At the DFT (PBE) level, the (100) surface of RuIrNiSi$_{6}$ (ruthenium iridium nickel silicide) in #44 (7.8 Å film) (remark: doubtful: it includes the strain energy of another functional's geometry) shows a surface energy σ of 1.3 J m⁻².